1. bare TiSi2 (001) substrate (C54 phase), N atom (bonded to 2 C and Ti; one of 2 alike) of intact adsorbed Ti(NMe2)4, adsorbed at a surface density of 0.64 × 10¹⁴ per cm²: r²SCAN ΔSCF on r²SCAN+rVV10 geometries (remark: its lab check passed, but had no case like this; the thin slab distorts; the surface is metastable, as it has a lower form; partly dissociated, with a bond stretched by over 18%) core-level N 1s binding energy (from the Fermi level, calibrated to one measured line) 397.87 eV
2. monoclinic HfO2(010) between Mo(110) electrodes with 5.6 more O per nm², added N atom (bonded to 2 Mo at 1.90 to 2.54 Å and 2 Hf at 2.09 to 2.16 Å; 1.7 Å into the monoclinic HfO2(010) from the electrode's outer plane) at N on O's site (1.7 Å into the monoclinic HfO2(010) from the electrode's outer plane) in a stack: LAK ΔSCF on r²SCAN geometries (remark: atoms' shifts narrowly missed their lab check; one small model of the interface; the oxide's binding energies are probably too high) core-level N 1s binding energy (from the Fermi level, calibrated to one measured line) 395.76 eV